MnBiNbO5 (P1), lead atom occupying a bismuth lattice site, on 1 of 4 sublattice sites / DFT-r2SCAN / net μ_spin per cell 1 μ_B / maximum spin magnetic moment on a single atom 4.292 μ_B
TaN (P-62m), silver atom occupying a tantalum lattice site (3-fold site), with 11.1% silver / DFT-PBEsol / DOS near EF (about ±0.4 eV) 0.260 states/eV per atom
AgCu8 (R-3) / DFT-r2SCAN / theoretical band gap 0.00 eV
Hf3Ru4Al (Pmmm) / DFT-HSE06 / Debye temperature (elastic) 396.3 K
In2GaAl4P7 (Cm) / DFT-HSE06 / theoretical max. energy gap near EF 2.143 eV / theoretical occupied-unoccupied gap 2.143 eV
(001) Ba2HfO4 surface (I4/mmm), 6.7 Å thick layer / MACE-MPA-0 (machine-learned potential) / E_surf 0.53 J/m2
CsGaSe2 (C2/c), (100) surface, 10.5 Å film / r2SCAN+SOC / EA 2.44 eV
CdHg2Te3 (F222) / DFT-r2SCAN / DOS near EF (about ±0.4 eV) 0.351 states/eV per atom
Ni3AgCu2Sn2 (P-4m2), platinum atom occupying a silver lattice site, on 1 of 4 sublattice sites / r2SCAN+SOC / substitution energy E_sub -1.20 eV
(010) PtNi3 surface (C2/m), 6.5 Å thick layer / DFT-HSE06 / theoretical band gap 0.00 eV
Bi2Sb4STe8 (Cm), 2D sheet, 2 layers thick / HSE06+D3 (remark: doubtful) / EA 4.38 eV
LaRuSi2 (P21/m) / r2SCAN+SOC (remark: doubtful: it includes the strain energy of another functional's geometry) / formation energy per atom -0.88 eV/atom
Ag2CuAl2 (Imm2) / DFT-r2SCAN / DOS near EF (about ±0.4 eV) 0.293 states/eV per atom
AgIn8 (I4/mmm) / PET-MAD-S 1.6 (machine-learned potential) / formation energy per atom 0.01 eV/atom
Pd2NiAg3Sn2 (Pm), Li substituting for Pd (site 2 of 2), 1 in 8 / DFT-r2SCAN / substitution energy E_sub -0.20 eV
Sc4RhPd2Au (R-3m), (10-10) surface, 4.0 Å film / DFT-r2SCAN / E_surf 1.49 J/m2
TaIr4Al5 (P4/mmm), niobium atom occupying a tantalum lattice site, on 1 of 4 sublattice sites / r2SCAN+SOC / DOS near EF (about ±0.4 eV) 0.251 states/eV per atom
(110) Sr2AgGa surface (P4/mmm), 10.8 Å thick layer / v2-sregTM / vacuum work function 2.75 eV
MnHfF6 (R-3) / DFT-PBEsol / cell volume per atom 17.1 Å³/atom
Pt2Al3 (C2/m) / mTASK / theoretical band gap 0.00 eV
Co3PtCu8Al2 (Pm) / MACE-MPA-0 (machine-learned potential) / shear modulus (VRH average) 57.56 GPa / E_VRH 152.0 GPa / maximum zone-centre vibrational frequency of the computational cell 422.3 cm^-1 / formation energy referenced to the R3m phases of Pt2Cu4Al and Co2Cu4Al 6.473 meV per atom / νH 0.321 / polycrystalline longitudinal sound velocity 4.958 km s⁻¹
PdNiAu6 (I4/mmm), (100) surface, 4.0 Å film / DFT-HSE06 / vacuum work function 5.12 eV
USb (Fm-3m), neutral vacancy on the uranium sublattice, Sb-rich environment, 32 atoms per supercell / DFT-r2SCAN (remark: doubtful: it includes the strain energy of another functional's geometry) / defect formation enthalpy ΔHf 0.76 eV
(100) ZrTiSi surface (P4/nmm), 7.5 Å thick layer / DFT-r2SCAN / DOS near EF (about ±0.2 eV) 1.130 states/eV per atom